Task: estimate the r²SCAN result for Hf migration by the vacancy mechanism in Al3Sc in Pm-3m (starting from Hf on Al's site and a vacancy of Al, whose lowest pair has Hf moved to Sc's site, rich limits set by the pure elements or spontaneous vacancies, ignoring other compounds) (remark: this method missed its lab check; an upper bound; diffusion in real samples may be far faster).
Answer: Ea for diffusion, equilibrium cv, Al-rich 2.62 eV and Ea for diffusion, equilibrium cv, Sc-rich 1.96 eV

Q: What does r²SCAN+rVV10 with PBEsol's Born charges and ε∞ give for an anatase TiO2 supercell of 16 formula units with 1 Pb substituting for Ti and 2 F for O (most stable configuration found, cell and ions fully relaxed, P-4m2 symmetry, ideal anatase axes (a ≤ b), single-domain response at fixed strain, T = 0 K) (remark: this method missed its lab check)?
A: The average total (electronic + ionic) dielectric constant is 42.1, the εs along a is 49.8, the static dielectric constant along b is 49.8 and the total (ionic + electronic) dielectric constant in the c direction is 26.6.

Task: estimate the transition-state theory with Eckart tunneling on PW6B95-D3(BJ)//ωB97X-D3(BJ) result for the gas-phase reaction MoCp2 + cyclo[NHSiH2NHSiH2] → MoH(cyclo[NSiH2NHSiH2])Cp2 (second reactant: a molecular model of a silazane ring of two Si; surface modeled: silicon nitride) (remark: not checked against measurements; a structure keeps a stray imaginary mode; needs a change of spin, so may be far slower; another path, which needs no crossing of spins, may set the rate).
Answer: log10 of the high-pressure-limit rate constant (cm³ molecule⁻¹ s⁻¹) for the singlet pathway at 100 °C -19.1, log10 of the high-pressure-limit rate constant (cm³ molecule⁻¹ s⁻¹) for the singlet pathway at 200 °C -18.4, log10 of the high-pressure-limit rate constant (cm³ molecule⁻¹ s⁻¹) for the singlet pathway at 300 °C -17.9 and log10 of the high-pressure-limit rate constant (cm³ molecule⁻¹ s⁻¹) for the singlet pathway at 400 °C -17.5

Q: What does RPBE give for P replacing Ti at the bcc Ta(110)/C54 TiSi2(001) coincidence interface (interface of 6:15 surface cells with one solute atom in each 1.18 nm², lattices rotated 10.7° relative to each other, Ta strain components 1.6% and 0.2%, shortest cell edge a and longest c) (remark: not checked against measurements; an idealized interface, with no sites tried inside the Ta; the solute relaxes over 1 Å off that site)?
A: The segregation energy at the most stable site, relative to a substitutional site in bulk TiSi2 (negative = favorable segregation) is -3.16 eV.